interstitial H in amorphous Sn-Zn oxide (Sn:Zn = 1:1), mean over samples by DD-PBE0 (remark: a learned potential made the glass; not checked against measurements) => conduction band minimum minus the (+1/-1) transition level from the lowest formation energy over sites in each charge state (only the hydride included for -1) -0.70 eV
an O vacancy in amorphous In-Ga-Zn oxide (In:Ga:Zn = 2:1:2), mean over samples by DD-PBE0 (remark: a learned potential made the glass; not checked against measurements) => EC − ε(+2/0) with each charge state at its lowest-energy site 0.05 eV